* (Y, Mo) co-doped monoclinic Hf0.5Zr0.5O2 (P21/c) with 12.5% Y and 6.25% Mo on the cation sites, stress-free, one quasi-random Hf13Zr13Y4Mo2O64 cell: DFT (r2SCAN) average clamped static dielectric constant 20.6, smallest principal static relative permittivity, strain-clamped 16.2, intermediate principal component of the static permittivity tensor (clamped) 21.8, maximum principal value of the clamped static dielectric tensor (constant strain) 23.9
* polar orthorhombic (Pca21) Hf0.5Zr0.5O2 with Sr on 6.25% of the cation sites and W on 6.25% of the cation sites, stress-free, one quasi-random Hf14Zr14Sr2W2O64 cell: hybrid DFT (HSE06) average clamped static dielectric constant 26.6, clamped static relative permittivity along a (long axis) 21.3, static dielectric tensor component ε_22 at constant strain 29.6, low-frequency dielectric constant along [001], the polar axis, at constant strain 28.8
* (Sr, Nb) co-doped monoclinic HfO2 (P21/c) with 6.25% Sr and 12.5% Nb on the cation sites, stress-free, one quasi-random Hf26Nb4Sr2O64 cell: r²SCAN+rVV10 average clamped static dielectric constant 19.3, smallest principal static relative permittivity, strain-clamped 15.4, intermediate principal component of the static permittivity tensor (clamped) 20.6, maximum principal value of the clamped static dielectric tensor (constant strain) 21.9
* cation-codoped polar orthorhombic ZrO2 containing Y (6.25% of cation sites) and V (6.25% of cation sites), stress-free, one quasi-random Zr28Y2V2O64 cell: DFT (r2SCAN) (remark: the polar phase is strongly distorted; linear only in small fields) average clamped static dielectric constant 42.9, clamped static relative permittivity along a (long axis) 23.2, static dielectric tensor component ε_22 at constant strain 37.1, low-frequency dielectric constant along [001], the polar axis, at constant strain 68.3
* tetragonal (P42/nmc) Hf0.75Zr0.25O2 with Sc on 12.5% of the cation sites and compensating vacancies on 3.12% of the O sites, stress-free, one quasi-random Hf21Zr7Sc4O62 cell: DFT (PBEsol) (remark: the same calculation in r2SCAN+rVV10 missed its lab check; the tetragonal cell is distorted, and is tetragonal only on average) average clamped static dielectric constant 38.9, smallest principal static relative permittivity, strain-clamped 26.1, intermediate principal component of the static permittivity tensor (clamped) 41.3, maximum principal value of the clamped static dielectric tensor (constant strain) 49.2
* cation–anion co-doped tetragonal ZrO2 (P42/nmc) with V on 6.25% of cation sites and N on 3.12% of anion sites, stress-free, one quasi-random Zr30V2O62N2 cell: r²SCAN+rVV10 (remark: this method missed its lab check) average clamped static dielectric constant 44.9, smallest principal static relative permittivity, strain-clamped 20.0, intermediate principal component of the static permittivity tensor (clamped) 54.5, maximum principal value of the clamped static dielectric tensor (constant strain) 60.3
* cation-codoped polar orthorhombic ZrO2 containing Ba (6.25% of cation sites) and Ta (12.5% of cation sites), stress-free, one quasi-random Zr26Ta4Ba2O64 cell: r²SCAN+rVV10 average clamped static dielectric constant 27.4, clamped static relative permittivity along a (long axis) 24.0, static dielectric tensor component ε_22 at constant strain 29.9, low-frequency dielectric constant along [001], the polar axis, at constant strain 28.2
* polar Pca2₁ phase of Hf0.5Zr0.5O2 with 12.5 cat.% Ta and N on 6.25% of anion sites, stress-free, one quasi-random Hf14Zr14Ta4O60N4 cell: hybrid DFT (HSE06) average clamped static dielectric constant 24.2, clamped static relative permittivity along a (long axis) 20.9, static dielectric tensor component ε_22 at constant strain 25.5, low-frequency dielectric constant along [001], the polar axis, at constant strain 26.3
* TiO2 (anatase, 16 f.u.) with Ti partially replaced by 1 Mg and 1 W, lowest arrangement found, stress-free, space group Pmm2, the ideal anatase cell's axes a ≤ b, single domain at 0 K and fixed strain: DFT (PBEsol) (remark: the same calculation in r2SCAN+rVV10 missed its lab check) ⟨ε_s⟩ 51.6, static dielectric constant ε_0 in the a direction 77.0, total (electronic + ionic) dielectric constant along b 52.1, static dielectric constant along c 25.6
* tetragonal (P42/nmc) ZrO2 with N on 1.56% of the anion sites and Cl on 1.56% of the anion sites, stress-free, Zr32O62NCl cell: hybrid DFT (HSE06) (remark: the same calculation in r2SCAN+rVV10 missed its lab check; the tetragonal cell is distorted, and is tetragonal only on average; functionals disagree widely) average clamped static dielectric constant 31.9, smallest principal static relative permittivity, strain-clamped 21.7, intermediate principal component of the static permittivity tensor (clamped) 34.0, maximum principal value of the clamped static dielectric tensor (constant strain) 39.9
* tetragonal (P42/nmc) ZrO2 with Ca on 6.25% of the cation sites and compensating vacancies on 3.12% of the O sites, clamped to the polar phase's (111) plane at 0% biaxial strain, in its own lowest orientation, one quasi-random Zr30Ca2O62 cell: r²SCAN+rVV10 (remark: this method missed its lab check) average clamped static dielectric constant 43.3, strain-clamped static relative permittivity normal to the film, c axis at about 55° to the normal 37.4, smallest principal static relative permittivity, strain-clamped 23.0, intermediate principal component of the static permittivity tensor (clamped) 42.1, maximum principal value of the clamped static dielectric tensor (constant strain) 64.7
* Eu-doped tetragonal (P42/nmc) ZrO2 with Eu on 12.5% of cation sites and compensating vacancies on 3.12% of O sites, stress-free, one quasi-random Zr28Eu4O62 cell: DFT (LDA) (remark: the same calculation in r2SCAN+rVV10 missed its lab check; the cell is held, and may deform if free) average clamped static dielectric constant 35.6, smallest principal static relative permittivity, strain-clamped 27.6, intermediate principal component of the static permittivity tensor (clamped) 37.0, maximum principal value of the clamped static dielectric tensor (constant strain) 42.2
* superlattice built from repeated rutile TiO2/ZrO2 (101) bilayers, 2 and 2 cation planes in turn, stress-free, space group P21/c, the ideal rutile cell's axes, single domain at 0 K and fixed strain: DFT (PBEsol) (remark: the same calculation in r2SCAN+rVV10 missed its lab check; undoped rutile TiO2 comes out much too soft) ⟨ε_s⟩ 70.5, out-of-plane static relative permittivity 65.8, static dielectric constant ε_0 in the a direction 48.6, total (electronic + ionic) dielectric constant along b 95.9, static dielectric constant along c 67.0
* perovskite SrTiO3 with 2 Ba for Sr and 2 Zr for Ti in 8 formula units, one quasi-random cell, stress-free, space group Cc, pseudocubic axes a ≤ b ≤ c, single domain at 0 K and fixed strain: DFT (PBEsol) (remark: the same calculation in r2SCAN+rVV10 missed its lab check; the cell is polar, so this may be a frozen ferroelectric's response; omits the quantum motion that keeps real SrTiO3 non-polar) ⟨ε_s⟩ 67.6, static dielectric constant ε_0 in the a direction 79.7, total (electronic + ionic) dielectric constant along b 79.7, static dielectric constant along c 43.5
* Ti-doped t-Hf0.75Zr0.25O2 (P42/nmc, 6.25% Ti on cation sites), stress-free, one quasi-random Hf23Zr7Ti2O64 cell: r²SCAN+rVV10 (remark: this method missed its lab check; the tetragonal cell is distorted, and is tetragonal only on average; the cell is held, and may deform if free; linear only in small fields) average clamped static dielectric constant 54.1, smallest principal static relative permittivity, strain-clamped 18.8, intermediate principal component of the static permittivity tensor (clamped) 59.8, maximum principal value of the clamped static dielectric tensor (constant strain) 83.7
* 8-formula-unit SrZrO3 perovskite supercell with 2 Sn substituted for Zr, one quasi-random cell, stress-free, space group P21/m, pseudocubic axes a ≤ b ≤ c, single domain at 0 K and fixed strain: r²SCAN+rVV10 with PBEsol's Born charges and ε∞ (remark: this method missed its lab check) ⟨ε_s⟩ 27.8, static dielectric constant ε_0 in the a direction 30.1, total (electronic + ionic) dielectric constant along b 26.5, static dielectric constant along c 26.6
* (Mg, Nb) co-doped BaZrO3 perovskite (1 Mg and 2 Nb on Zr sites per 8 f.u.), lowest arrangement found, stress-free, space group P4/m, pseudocubic axes a ≤ b ≤ c, single domain at 0 K and fixed strain: DFT (LDA) (remark: the same calculation in r2SCAN+rVV10 missed its lab check) ⟨ε_s⟩ 55.2, static dielectric constant ε_0 in the a direction 55.8, total (electronic + ionic) dielectric constant along b 55.8, static dielectric constant along c 54.0
* Al+Ta co-substituted Hf0.5Zr0.5O2 with the tetragonal P42/nmc structure (cation-site fractions: 6.25% Al, 6.25% Ta), clamped to the polar phase's (001) plane at 0% biaxial strain, in its own lowest orientation, one quasi-random Hf14Zr14Al2Ta2O64 cell: DFT (PBEsol) (remark: the same calculation in r2SCAN+rVV10 missed its lab check; the tetragonal cell is distorted, and is tetragonal only on average) average clamped static dielectric constant 33.1, static κ normal to the film at fixed strain, in-plane fourfold axis 39.2, smallest principal static relative permittivity, strain-clamped 19.3, intermediate principal component of the static permittivity tensor (clamped) 38.3, maximum principal value of the clamped static dielectric tensor (constant strain) 41.8
* cation-codoped polar orthorhombic Hf0.5Zr0.5O2 containing Y (9.38% of cation sites) and V (9.38% of cation sites), stress-free, one quasi-random Hf13Zr13Y3V3O64 cell: DFT (PBEsol) (remark: the polar phase is strongly distorted) average clamped static dielectric constant 35.2, clamped static relative permittivity along a (long axis) 28.0, static dielectric tensor component ε_22 at constant strain 34.1, low-frequency dielectric constant along [001], the polar axis, at constant strain 43.5
* polar orthorhombic (Pca21) Hf0.5Zr0.5O2 with Ca on 6.25% of the cation sites and Ta on 12.5% of the cation sites, stress-free, one quasi-random Hf13Zr13Ta4Ca2O64 cell: DFT (r2SCAN) average clamped static dielectric constant 25.3, clamped static relative permittivity along a (long axis) 21.6, static dielectric tensor component ε_22 at constant strain 28.0, low-frequency dielectric constant along [001], the polar axis, at constant strain 26.3
* neodymium-doped ZrO2 in the polar Pca2_1 phase, Nd on 6.25% of cation sites with compensating V_O on 1.56% of O sites, (111) film at +2% biaxial strain, one quasi-random Zr30Nd2O63 cell: DFT (r2SCAN) (remark: not checked against measurements) average clamped static dielectric constant 31.5, film k value (static, out-of-plane, fixed strain) 30.3, mean optical dielectric constant 4.96, clamped static relative permittivity along a (long axis) 23.3, static dielectric tensor component ε_22 at constant strain 32.5, low-frequency dielectric constant along [001], the polar axis, at constant strain 38.6
* tetragonal (P42/nmc) HfO2 with Sr on 3.12% of the cation sites and Ta on 6.25% of the cation sites, stress-free, one quasi-random Hf29Ta2SrO64 cell: DFT (r2SCAN) (remark: the same calculation in r2SCAN+rVV10 missed its lab check; the tetragonal cell is distorted, and is tetragonal only on average) average clamped static dielectric constant 29.3, smallest principal static relative permittivity, strain-clamped 23.7, intermediate principal component of the static permittivity tensor (clamped) 31.1, maximum principal value of the clamped static dielectric tensor (constant strain) 33.2
* (Ba, W) co-doped monoclinic Hf0.5Zr0.5O2 (P21/c) with 3.12% Ba and 3.12% W on the cation sites, stress-free, one quasi-random Hf15Zr15BaWO64 cell: DFT (r2SCAN) average clamped static dielectric constant 20.6, smallest principal static relative permittivity, strain-clamped 16.7, intermediate principal component of the static permittivity tensor (clamped) 21.6, maximum principal value of the clamped static dielectric tensor (constant strain) 23.4
* 8-formula-unit BaTiO3 perovskite supercell with 4 Pb substituted for Ba, one quasi-random cell, stress-free, space group P42mc, pseudocubic axes a ≤ b ≤ c, single domain at 0 K and fixed strain: r²SCAN+rVV10 with PBEsol's Born charges and ε∞ (remark: this method missed its lab check; the cell is polar, so this may be a frozen ferroelectric's response) ⟨ε_s⟩ 122, static dielectric constant ε_0 in the a direction 169, total (electronic + ionic) dielectric constant along b 169, static dielectric constant along c 26.8
* Hf0.5Zr0.5O2 in the monoclinic P21/c phase, Sc substituting on 3.12% of cation sites and F on 1.56% of anion sites, stress-free, one quasi-random Zr16Hf15ScO63F cell: hybrid DFT (HSE06) average clamped static dielectric constant 17.9, smallest principal static relative permittivity, strain-clamped 15.2, intermediate principal component of the static permittivity tensor (clamped) 18.5, maximum principal value of the clamped static dielectric tensor (constant strain) 20.1
* a (110) superlattice of perovskite BaTiO3 and BaSnO3, 2 and 2 cation planes in turn, stress-free, space group Pma2, pseudocubic axes a ≤ b, single domain at 0 K and fixed strain: r²SCAN+rVV10 with PBEsol's Born charges and ε∞ (remark: this method missed its lab check; the cell is polar, so this may be a frozen ferroelectric's response) ⟨ε_s⟩ 38.7, out-of-plane static relative permittivity 31.8, static dielectric constant ε_0 in the a direction 48.2, total (electronic + ionic) dielectric constant along b 48.2, static dielectric constant along c 19.9
* tetragonal (P42/nmc) HfO2 with Ba on 3.12% of the cation sites and Mo on 3.12% of the cation sites, stress-free, one quasi-random Hf30BaMoO64 cell: DFT (LDA) (remark: the same calculation in r2SCAN+rVV10 missed its lab check; the tetragonal cell is distorted, and is tetragonal only on average; linear only in small fields; functionals disagree widely) average clamped static dielectric constant 74.8, smallest principal static relative permittivity, strain-clamped 21.3, intermediate principal component of the static permittivity tensor (clamped) 58.8, maximum principal value of the clamped static dielectric tensor (constant strain) 144.3
* tetragonal P42/nmc HfO2:La (12.5% of cation sites) with compensating vacancies on 3.12% of O sites and the dopants occupying adjacent cation planes in sequence, normal to the a axis of the polar phase, stress-free, Hf28La4O62 cell: r²SCAN+rVV10 (remark: this method missed its lab check; the tetragonal cell is distorted, and is tetragonal only on average; linear only in small fields) average clamped static dielectric constant 35.9, smallest principal static relative permittivity, strain-clamped 26.3, intermediate principal component of the static permittivity tensor (clamped) 32.5, maximum principal value of the clamped static dielectric tensor (constant strain) 48.9
* perovskite BaZrO3 with 1 Zr replaced by Al and 1 O by F in a supercell of 8 formula units, lowest arrangement found, stress-free, space group P4, pseudocubic axes a ≤ b ≤ c, single domain at 0 K and fixed strain: DFT (PBEsol) (remark: the same calculation in r2SCAN+rVV10 missed its lab check; its symmetry isn't settled) ⟨ε_s⟩ 46.5, static dielectric constant ε_0 in the a direction 44.6, total (electronic + ionic) dielectric constant along b 44.6, static dielectric constant along c 50.4
* rock-salt CaO with 1 Ba for Ca in 16 formula units, stress-free, space group Im-3m, pseudocubic axes a ≤ b ≤ c, single domain at 0 K and fixed strain: DFT (PBEsol) (remark: the same calculation in r2SCAN+rVV10 missed its lab check) ⟨ε_s⟩ 19.7, static dielectric constant ε_0 in the a direction 19.7, total (electronic + ionic) dielectric constant along b 19.7, static dielectric constant along c 19.7
* Si-doped t-Hf0.75Zr0.25O2 (P42/nmc, 3.12% Si on cation sites), stress-free, one quasi-random Hf23Zr8SiO64 cell: r²SCAN+rVV10 (remark: this method missed its lab check; the tetragonal cell is distorted, and is tetragonal only on average; functionals disagree widely; the atoms moved further after the cell was relaxed, which leaves some stress) average clamped static dielectric constant 39.1, smallest principal static relative permittivity, strain-clamped 18.7, intermediate principal component of the static permittivity tensor (clamped) 43.1, maximum principal value of the clamped static dielectric tensor (constant strain) 55.6
* Sc+Mo co-substituted Hf0.5Zr0.5O2 with the tetragonal P42/nmc structure (cation-site fractions: 12.5% Sc, 6.25% Mo), stress-free, one quasi-random Hf13Zr13Sc4Mo2O64 cell: DFT (LDA) (remark: the same calculation in r2SCAN+rVV10 missed its lab check) average clamped static dielectric constant 36.3, smallest principal static relative permittivity, strain-clamped 24.0, intermediate principal component of the static permittivity tensor (clamped) 39.5, maximum principal value of the clamped static dielectric tensor (constant strain) 45.3